r2SCAN run on GaAl2NP2 (Imm2), at 4.5 GPa finished: cell parameter a = 3.588 angstrom, unit-cell parameter b = 10.81 angstrom, c lattice constant = 4.989 angstrom, D_calc = 3.424 g/cm3, mean NN distance = 2.047 angstrom, smallest first-neighbour distance of aluminum = 1.867 angstrom
OFR2 run on Ta2GeP (Pc) (remark: doubtful: the cell and its end members may not have kept one structure) finished: formation energy referenced to the I41md phases of TaGe and TaP = 15.05 meV/atom